Calculated properties

* alpha-Sr2V2O7 (P-1): r2SCAN shifted to the HSE06 gap optical absorption edge at 1 μm⁻¹ (direct transitions only) 5.12 eV, calculated absorption onset relative to the band gap 0.06 eV, optical absorption edge at 10 μm⁻¹ (direct transitions only) 5.24 eV, coefficient of direct absorption for 589 nm light 0.00 per μm, photovoltaic efficiency limit of a 0.5 μm film from direct optical transitions 0.0 %
* Cd3IO6 (R-3): r2SCAN E_f -0.92 eV per atom
* RbAg2Zn2Br7 (R32, No. 155): r2SCAN+rVV10 average net Bader charge per Rb atom 0.87 e, average net Bader charge per Ag atom 0.49 e, average net Bader charge per Zn atom 1.04 e, average net Bader charge per Br atom -0.56 e
* Fr2PuO4 (I4/mmm): r2SCAN electron effective mass m* 3.70 m0
* Sc8As3PSe3 (R-3m, No. 166): r2SCAN plasma energy 2.68 eV, square root of the mean-square Fermi velocity 3.26 ×10⁵ m/s, ρ0λ product 25.4 ×10⁻¹⁶ Ω m², lowest plasma frequency ωp 2.64 eV, Drude plasma energy (maximum over directions) 2.76 eV, electrical resistivity times electron mean free path (ρ·λ) for transport along the best axis 24.5 ×10⁻¹⁶ Ω m²
* SrIrSn2 (Cmcm, No. 63): r2SCAN ρλ along the worst axis 29.3 ×10⁻¹⁶ Ω m²
* Sm2TbYN4 (P2/m, No. 10): r2SCAN shifted to the HSE06 gap long-wavelength index of refraction 3.27, optical permittivity ε_opt 10.7, refractive index at 589 nm 2.82, zero-frequency electronic birefringence Δn(0) 0.014, optical anisotropy Δn (589 nm) 0.011, optical absorption edge at 1 μm⁻¹ (direct transitions only) 0.98 eV
* Y3BBi (Pm-3m, No. 221): r2SCAN+rVV10 occupation n_6p per Bi atom 3.8, occupied Bi 6p band center relative to the Fermi level -3.24 eV
* CuInGa (P4/nmm, No. 129): r2SCAN bare intraband plasma frequency ħω_p 8.19 eV, smallest eigenvalue of the unscreened plasma frequency tensor 8.00 eV, lowest volume plasmon energy Ep 12.98 eV, −ε′/ε″ (633 nm) 0.17, opaque-surface solar absorptance α_sol 20 %, luminous transmittance T_lum for a 10 nm thin film 10 %
* Li3Ce3HfSe8 (R-3m, No. 166): r2SCAN+rVV10 minimum hafnium–selenium bond distance d_min 2.70 Å, minimum lithium–selenium bond distance d_min 2.82 Å, minimum cerium–selenium bond distance d_min 2.93 Å
* Mn3Pt4Ga (I4/mmm, No. 139): r2SCAN modulus of rigidity (G) 81.1 GPa, elastic modulus (E) 212 GPa, Poisson ratio 0.31, ρ_calc 14.3 g/cm^3, bulk modulus under hydrostatic loading 185 GPa, elastic anisotropy (universal index) 0.37
* Ba3WO6 (R-3): r2SCAN shifted to the HSE06 gap long-wavelength index of refraction 1.97, optical permittivity ε_opt 3.87, refractive index at 589 nm 2.02, zero-frequency electronic birefringence Δn(0) 0.021, optical anisotropy Δn (589 nm) 0.022, Abbe value 27